Task: estimate the HSE result for an O vacancy with added F near the interface of amorphous Hf0.5Zr0.5O2 on amorphous SiO2 (0.3 Å into the amorphous Hf0.5Zr0.5O2 from interface 1) (remark: one site in one model; a lower structure may be missing; not checked against measurements).
Answer: F dissociation energy to interstitial F 4.8 Å into a-SiO2, EF at the VBM of a-Hf0.5Zr0.5O2 3.46 eV and E_bind (> 0 if bound) relative to interstitial F 4.8 Å into amorphous SiO2, EF at mid-gap (a-Hf0.5Zr0.5O2) 3.46 eV